DFT results

Task: estimate the r2SCAN result for interstitial N at the coincidence interface of Si-terminated NiSi2(111) with O-terminated α-quartz SiO2(0001) (one solute atom per 0.88 nm², matched at 7:4 surface cells, rotated by 19.1°, SiO2 strained by 2.4% and 2.4%) (remark: not checked against measurements; an idealized interface, with no sites tried inside the SiO2; the partner has distorted; may depend strongly on the coverage; the conductor would break within itself first; the bare oxygen-rich face may have a lower form).
Answer: energy to move a solute from an interstitial site in bulk NiSi2 to the NiSi2 fracture surface (negative if bound) -2.43 eV